We ran HSE06 hybrid DFT on the LaYS2 (11-20) surface [R-3m] (film thickness 7.9 Å) and found that its calculated band gap is 0.00 eV. When Cu10Zn8InSn [I4/mmm] is calculated with TM (remark: doubtful: it includes the strain energy of another functional's geometry), the formation energy is -0.07 eV per atom. When SrAu2Ag2 [I4/mmm] is calculated with optB88-vdW, the density of states within about 0.2 eV of the Fermi level is 0.367 states/eV per atom. We ran DFT (PBEsol) on the Sn_In defect in InAl5PAs5 [P3m1] (site fraction 1/4) (remark: doubtful: the moment doesn't fit the electron count, so bands are partly filled on this k-mesh) and found that its net spin moment of the cell is 0.765 μB and its largest spin moment on one atom is 0.071 μB. We ran r²SCAN-L on the Hf6GaSb2 (10-10) surface [P-62m] (film thickness 19.4 Å) (remark: doubtful: it includes the strain energy of another functional's geometry) and found that its surface energy is 1.61 J/m². When PdNi2 [P-3m1] is calculated with DFT-LDA, the magnetic moment is 0.52 μB per atom. When VMo4Si3 [I4/mcm] is calculated with DFT (PBEsol), the formation energy is -0.53 eV per atom. When Hg substituting for Cu in Cu2ZnSnS4 [I-42m] (1 in 8) is calculated with DFT-LDA (remark: doubtful: it includes the strain energy of another functional's geometry), the substitution energy is 0.66 eV. We ran HSE06 hybrid DFT on Ge substituting for S in stannite Cu2CdSnS4 [I-42m] (1 in 16) and found that its calculated gap between filled and empty levels is 0.000 eV. When Ti4Ru5Al [P4/mmm] is calculated with DFT (PBEsol), the formation energy is -0.76 eV per atom. When the Pd2P (110) surface [Fm-3m] (film thickness 10.0 Å) is calculated with r2SCAN meta-GGA, the density of states within about 0.2 eV of the Fermi level is 0.640 states/eV per atom. When the epsilon-Au3In (001) surface (film thickness 15.4 Å) is calculated with r2SCAN meta-GGA, the calculated band gap is 0.00 eV. When CrSbS3 (chromium antimony trisulfide) [Pnma] is calculated with HSE06 hybrid DFT, the volume is 20.9 Å³ per atom. We ran HISS on Y3GeTe2 [Immm] and found that its calculated band gap is 0.00 eV. We ran HSE06 hybrid DFT on the (10-10) surface of ScZr2Zn6 [P6/mmm] (6.4 Å film) and found that its density of states within about 0.2 eV of the Fermi level is 0.689 states/eV per atom. When a (110)-oriented surface of CaC4O4 (calcium squarate) [I4_1/amd] (film thickness 4.9 Å) is calculated with TASK, the ionization energy is 7.12 eV. When Rb2Mn3O4 [P-1] is calculated with HSEsol (remark: not the ground state), the calculated widest gap near the Fermi level is 1.276 eV, the calculated gap between filled and empty levels is 1.276 eV and the largest spin moment on one atom is 4.222 μB. When the neutral V_P defect (9-fold site) in ScNi6P4 [P-6m2] (33 atoms/cell) is calculated with HSE06 hybrid DFT, the density of states within about 0.4 eV of the Fermi level is 0.315 states/eV per atom. When the Ca_Sr defect in BaSrRhGe [R3m] (site fraction 1/7) is calculated with SG4, the density of states within about 0.4 eV of the Fermi level is 0.915 states/eV per atom. When Pd8SnAs2 [P-1] is calculated with PET-MAD-S 1.6 (machine-learned potential), the lowest optical phonon at the zone centre (negative if imaginary) is 64.07 cm⁻¹. We ran DFT (PBEsol) on BiPO4 (bismuth orthophosphate) [Cmcm] and found that its formation energy is -2.01 eV per atom. When BiPO4 (monoclinic, P21/c) is measured, the formation enthalpy is -1173 kJ/mol, or -2.026 eV/atom. When the Cl_I defect (1-fold site) in TeI4 (tellurium(IV) iodide) [P-1] (site fraction 1/24) is calculated with HSE06+D3(BJ), the substitution energy is -0.13 eV. We ran PET-OMat-S (machine-learned potential) on a neutral Se vacancy (site 2 of 5) in CdZn5SSe5 [P3m1] (36-atom cell, from the pure elements) and found that its formation energy is 3.51 eV. When the Cd_Pd defect in MnP-type palladium monosilicide [Pnma] (site fraction 1/16) is calculated with r2SCAN meta-GGA, the lattice constant a is 5.611 Å, the lattice constant b is 3.459 Å, the lattice constant c is 6.189 Å, the mean distance from the doped site to its 10 nearest neighbours is 2.757 Å and the change in volume per atom is 1.742 %.